Calculated properties

## In5GaSe6 (Cm, monoclinic)
PBE+D3(BJ) results
V/N: 28 Å³ per atom

## GaAlPSb (P3m1)
HSE06 results
calculated energy gap: 0.0 eV

## TiW (Cmmm, orthorhombic)
PBEsol results
a-axis lattice constant: 3.138 Å
b lattice parameter: 4.508 Å
cell length c: 4.423 Å
density: 12.30 g cm⁻³
mean nearest-neighbour distance: 2.712 Å
shortest interatomic distance d_min: 2.712 Å

## P2-type NaCoO2, (11-20) surface plane, 4.4 Å film
PET-OMat-S (machine-learned potential) results
specific surface energy: 1.0 J/m2

## Sb2Te3 (R-3m, rhombohedral)
PBE+D3(BJ) results
a-axis lattice constant: 4.264 Å
cell length c: 29.74 Å
density: 6.662 g cm⁻³
mean nearest-neighbour distance: 3.029 Å
average layer spacing d_avg: 9.913 Å
experimental value: a = 4.264, c = 30.424 Å, density = 6.5 g/cm³ (300 K)

## β-Ga2Se3, (010) surface plane, 11.7 Å film
PBE results
calculated energy gap: 1.4 eV
experimental value: bulk Ga2Se3 (β, Cc): band gap = 1.96 eV (300 K, indirect, electroabsorption)

## L12 Pt3Mn (Pm-3m, cubic), (111) surface plane, 6.8 Å film
PET-OMat-S (machine-learned potential) results
specific surface energy: 1.6 J/m2

## Cd2HgSSe2 (Imm2, orthorhombic), (100) surface plane, 8.5 Å film
HSE06@PBE results
electron affinity (EA): 4.3 eV

## B2 IrAl (Pm-3m, cubic), (110) surface plane, 6.3 Å film
LDA results
workfunction: 5.3 eV

## CoPt2NiAl4 (Amm2, orthorhombic), copper dopant on a platinum site (CuPt) (site 2 of 2), under +1.5% of biaxial strain in the (001) plane (on the ordered crystal's own axes), 25% Cu
r2SCAN results
DOS near EF (about ±0.4 eV): 0.326 states/eV per atom
spin polarization around the Fermi energy: -9.76 %
total magnetic moment per cell: 2.734 Bohr magnetons
maximum atom-resolved spin moment: 1.304 Bohr magnetons

## GeC7 (P-43m, cubic), neutral missing carbon atom (VC) (next to 3 C and 1 Ge), 64-atom cell
r2SCAN results
remark: doubtful: the moment doesn't fit the electron count, so bands are partly filled on this k-mesh
total magnetic moment per cell: 1.406 Bohr magnetons
maximum atom-resolved spin moment: 0.114 Bohr magnetons

## B2 PtAl, (110) surface plane, 17.3 Å film
PW91+SOC results
DOS near EF (about ±0.2 eV): 0.376 states/eV per atom

## SnSi5C6 (Pm, monoclinic)
r2SCAN results
density: 4.096 g cm⁻³
mean nearest-neighbour distance: 1.896 Å
a-axis lattice constant: 5.484 Å
b lattice parameter: 3.158 Å
cell length c: 7.753 Å
conventional unit cell angle β: 90.01 °

## HfZr2CN2 (Immm, orthorhombic)
vdW-DF-cx results
DOS near EF (about ±0.2 eV): 0.270 states/eV per atom

## GeSiO4 (C2221, orthorhombic), (110) surface plane, 10.2 Å film
PBE results
electron affinity (EA): 4.4 eV

## B31 NiSi, (100) surface plane, 5.1 Å film
WC results
remark: doubtful: it includes the strain energy of another functional's geometry
specific surface energy: 2.6 J/m2